clean CoSi$_{2}$(111) with the surface stacking sequence Si/Co/Si, F atom (bonded to C; one of 2 alike) of intact adsorbed CF2, 0.91 nm⁻² coverage
functional: PBEsol ΔSCF on r2SCAN+rVV10 geometries
remark: not checked against measurements; at best metastable, as a reacted form is lower
F 1s binding energy shift relative to F bonded to C in gas-phase CF$_{2}$ (work function of the adsorbate-free surface added): -4.59 eV

the gas-phase reaction Ti(OiPr)4 + H2O → Ti(OH)(OiPr)3 + iPrOH
functional: PBE0-D3(BJ)
remark: not checked against measurements
ΔH(298 K) of reaction: 16.8 kJ mol⁻¹
molar reaction entropy Δ_rS_m at 298 K and 1 bar: 41 J/(mol K)

4H-carborundum (#186), Cr$_\text{Si}$, 4H polytype, charge +1, spin 1/2, on the hexagonal site of Si, about C1 symmetry, nucleus: C with 1 Cr at 1.89 Å and 3 Si at 1.90 to 1.92 Å, 1.89 Å from the atom with the most spin, mean of 3 alike
functional: r2SCAN on HSE06 geometries
remark: in a test radical the isotropic part was over 25% off the all-electron value
isotropic HFCC for ¹³C: -23.6 MHz
b(¹³C) (where A∥ = a + 2b): 2.01 MHz

the gas-phase silylation InCp + SiH4 → In(SiH3) + CpH
functional: transition-state theory with Eckart tunneling on CCSD(T)//ωB97X-D3(BJ)
remark: not checked against measurements; its basis overbinds saddles with such heavy atoms, so the barrier is probably too low
log₁₀ of the rate coefficient in cm³ molecule⁻¹ s⁻¹ at 100 °C in the high-pressure limit: -41.5
log₁₀ of the rate coefficient in cm³ molecule⁻¹ s⁻¹ at 200 °C in the high-pressure limit: -35.3
log₁₀ of the rate coefficient in cm³ molecule⁻¹ s⁻¹ at 300 °C in the high-pressure limit: -31.2
log₁₀ of the rate coefficient in cm³ molecule⁻¹ s⁻¹ at 400 °C in the high-pressure limit: -28.3